DFT results

## ErScO3 [Pnma]
DFT (r2SCAN) results
optical dielectric constant: 4.32
min ω_opt(Γ): 76 cm-1
maximum zone-center phonon frequency with LO-TO splitting: 709 cm-1
average polar-mode frequency ⟨ω⟩: 135 cm-1

## BeC7N2 [I-4m2, #119]
DFT (r2SCAN) results
optical dielectric constant: 5.30
min ω_opt(Γ): 362 cm-1
maximum zone-center phonon frequency with LO-TO splitting: 1330 cm-1
1/ε∞ − 1/ε_0: 0.0249

## ScF3 [Pm-3m, #221]
DFT (r2SCAN) results
optical dielectric constant: 2.12
frequency of the lowest-lying optical mode: 136 cm-1
maximum zone-center phonon frequency with LO-TO splitting: 665 cm-1
maximum principal refractive index n_max: 1.46
largest principal Born effective charge of Sc: 3.90 e

## KSnF3 [Imm2, #44]
DFT (r2SCAN) results
optical dielectric constant: 2.56
min ω_opt(Γ): 20 cm-1
maximum zone-center phonon frequency with LO-TO splitting: 490 cm-1

## YIO4 [P2/c]
hybrid DFT (HSE06) results
optical dielectric constant: 4.91
min ω_opt(Γ): -249 cm-1
maximum zone-center phonon frequency with LO-TO splitting: 768 cm-1

## AlF3 [I4132, #214]
DFT (r2SCAN) results
optical dielectric constant: 1.62

## VSbO4 [I41/a, #88]
DFT (r2SCAN) results
optical dielectric constant: 8.82
min ω_opt(Γ): -139 cm-1
maximum zone-center phonon frequency with LO-TO splitting: 846 cm-1

## Th2N2S [P-3m1]
DFT (r2SCAN) results
optical dielectric constant: 7.06
min ω_opt(Γ): 99 cm-1
maximum zone-center phonon frequency with LO-TO splitting: 609 cm-1
average polar-mode frequency ⟨ω⟩: 243 cm-1